Q: What does HSE06 on r2SCAN geometries give for an In atom (bonded to 5 O; 3.74 Å from the defect) at an O vacancy (charge +2; the missing O was bonded to 1 In, 1 Ga and 2 Zn; nearest metals Ga at 1.9 Å, In at 2.1 Å, Zn at 2.5 Å, Zn at 2.5 Å and In at 3.7 Å) in amorphous InGaZnO4 (cooled at 3 K/ps) (remark: such values missed their lab check, which had only other elements; a learned potential made the glass)?
A: The ¹¹⁵In nuclear quadrupole coupling constant (C_Q) is -125 MHz.

Q: What does r2SCAN+rVV10 give for the reaction P-O + HF → P-F + H-O of one molecule with one P-O bond in BPSG (Si28B6P4O75 model, Si:B:P = 14:3:2) (for cleavage of one typical 1.56 Å bond between the P under attack (bound to 4 O) and the departing O (bound to 1 P and 1 Si, bond angle 151°)) (remark: the glass is a bond-switching model; the highest of 3 saddles; the H passes by way of another atom; a higher saddle may lie on the way)?
A: The calculated E_g (Γ point, TS) is 5.54 eV.

Q: What does rev-vdW-DF2 give for an ordered monolayer of the thiol C11H25NS (R-SH → RS* + H*, R = 11-aminoundecyl, H* on a surface anion) on clean alpha-Al2O3 (0001) (packing density 2.56 molecules/nm², 1 per supercell) (remark: this kind of calculation missed its lab check; such tilts were far too large)?
A: The polar angle of the tail axis measured from the substrate normal is 63 deg.

Q: What does LAK on r2SCAN geometries give for an In atom (bonded to 6 O at 2.07 to 2.38 Å) in amorphous In-Ga-Zn oxide (In:Ga:Zn = 4:1:1) (defect-free, quenched sample 4) (remark: such values missed their lab check, which had only other elements; a learned potential made the glass)?
A: The ¹¹⁵In nuclear quadrupole coupling constant (C_Q) is 246 MHz.

Q: What does HSE06 + one-dimensional multiphonon theory give for the complex formed by carbon-site chlorine and a vacant carbon site in 4H-SiC (h-site C next to h-site C, N↑ − N↓ equivalent to 1 μB with defect charge 0 and 0 μB with defect charge -1) (remark: such values missed their lab check badly, and real capture can be far faster)?
A: The electron trapping cross-section at 300 K, direct multiphonon mechanism, trap charge 0 before capture is 1.3e-14 cm², the electron trapping cross-section at 150 K, direct multiphonon mechanism, trap charge 0 before capture is 2e-14 cm², the electron trapping cross-section at 450 K, direct multiphonon mechanism, trap charge 0 before capture is 9.7e-15 cm², the electron capture coefficient C_n at 300 K by direct multiphonon capture, initial charge state 0 is 2.6e-07 cm³/s and the apparent activation energy for thermally activated electron capture, from σ_n(T) near 300 K, capture at charge 0 is -0.02 eV.

Task: estimate the one-shot HSE06 on r2SCAN+rVV10 orbitals and geometries result for a free-standing (010) slab of monoclinic (P21/c) HfO2 with 6 cation layers (both in-plane lattice parameters strained by +1.5%, bare faces) (remark: not checked against measurements).
Answer: E_surf (mean of both faces, relative to the equally strained crystal) 1.53 J/m², energy relative to the unstrained bulk monoclinic (P21/c) phase 437.2 meV per cation and bulk energy difference ΔE (equally strained parent crystal minus unstrained monoclinic P21/c) 5.3 meV per cation

Task: estimate the PBE0-D3(BJ)//ωB97X-D3(BJ) result for the gas-phase reaction e + C2H5 → CH3CH + H⁺ + 2e (parent molecule: ethyl radical) (remark: not checked against measurements; a ground state's spin is unsure).
Answer: E_th (thermochemical, 0 K) 18.12 eV

Q: What does r2SCAN+rVV10//rev-vdW-DF2 give for AlH3(N(CH3)3) adsorbed on Al/Ni-terminated NiAl(110) precovered with 2.4 acac per nm² (1.64 nm² cell, acac: acetylacetonate) (remark: the same calculation in rev-vdW-DF2 missed its lab check on clean surfaces; the clean surface's cell may differ in width)?
A: The shift in adsorption energy vs. the clean surface (positive if weaker) is 0.17 eV.

Task: estimate the a collision-limit estimate on CCSD(T)//PBE0-D3(BJ) result for the gas-phase reaction Ta(SiCl3)Cl4 → TaCl4 + SiCl3 (remark: not checked against measurements).
Answer: log₁₀ of the upper-bound high-pressure-limit rate coefficient in s⁻¹ at 200 °C -1.8, log₁₀ of the upper-bound high-pressure-limit rate coefficient in s⁻¹ at 300 °C 2.0 and log₁₀ of the upper-bound high-pressure-limit rate coefficient in s⁻¹ at 400 °C 4.5

Q: What does HSE06 on r2SCAN geometries give for an In atom (bonded to 6 O; 3.61 Å from the defect) at an O vacancy holding one H (charge -1; as H on metal; the missing O was bonded to 4 In; nearest metals In at 2.2 Å, In at 2.2 Å, In at 2.2 Å, In at 2.3 Å and In at 3.6 Å) in amorphous In-Ga-Zn oxide (In:Ga:Zn = 10:1:1) (remark: such values missed their lab check, which had only other elements; a learned potential made the glass; it may ionize in a larger cell; metals trap two of the electrons, and in HSE06 such forms are almost never as stable as charge +1; the sign means little, as η is near 1)?
A: The ¹¹⁵In nuclear quadrupole coupling constant (C_Q) is 124 MHz.

Task: estimate the PBEsol + dilute-defect thermodynamics with r2SCAN vibrations result for Si on Ni's site paired with interstitial Ni in NiSi (space group Pnma) (lowest such form found) (remark: not checked against measurements).
Answer: log10 c_eq (per lattice site) at 400 °C, stoichiometric composition -18.3, log10 of the equilibrium defect concentration per lattice site at 400 °C with 0.2 at.% excess Ni -23.5 and log10 of the equilibrium defect concentration per lattice site at 400 °C with 0.2 at.% excess Si -12.2

Q: What does CCSD(T)//ωB97X-D3(BJ) give for the gas-phase ion-pair formation e⁻ + BeBr2 → BeBr⁺ + Br⁻ + e⁻ (remark: not checked against measurements)?
A: The E_th (thermochemical, 0 K) is 10.09 eV.

Task: estimate the optB88-vdW//rev-vdW-DF2 result for the reaction 3 [AlH(CH3)2]2(g) + 1/2 [ScBr3]2(g) → Al3Sc(s) + 3 Al(CH3)2Br(g) + 6 CH4(g) (remark: this method missed its lab check, putting depositions too far uphill).
Answer: electronic energy of reaction -1.50 eV, thermodynamic driving force as ΔG of reaction at 200 °C, each gas at 1 bar -4.28 eV, thermodynamic driving force as ΔG of reaction at 300 °C, each gas at 1 bar -4.91 eV and thermodynamic driving force as ΔG of reaction at 400 °C, each gas at 1 bar -5.52 eV

Q: What does r²SCAN give for monoclinic (P21/c) HfO2 with Sc on 6.25% of cation sites and F on 3.12% of anion sites (fully relaxed, single Hf30Sc2O62F2 SQS) (remark: not checked against measurements)?
A: The calculated band gap E_g (counting any defect levels) is 4.62 eV.

Task: estimate the ωB97M-V//ωB97X-D3(BJ) result for the removal of one fluorine atom from an isolated MnOF2 molecule to leave MnOF (remark: not checked against measurements; spin-contaminated).
Answer: dissociation energy at 0 K 4.00 eV

Q: What does r2SCAN+rVV10 give for an unsupported 8-cation-layer (101) slab cleaved from ferroelectric o-ZrO2 (Pca21) (polar axis ∥ c, double-sided NH3 adsorption at 1 per 37 Å² per face) (remark: not checked against measurements; it may have no barrier to the lower form; only metastable)?
A: The mean bond distance to the cation for 1-coordinate NH2 on the negatively polarised face is 2.05 Å, the average net Bader charge of 1-fold cation-coordinated NH2 at the negative polar surface is -0.57 e, the average bond length d_avg of O coordinated to 2 metal atoms at the surface with negative polarization charge is 1.96 Å, the average Bader charge of O bonded to 2 cations at the negative polar face is -1.23 e, the average bond length d_avg of O coordinated to 3 metal atoms at the surface with negative polarization charge is 2.13 Å and the average Bader charge of O bonded to 3 cations at the negative polar face is -1.33 e.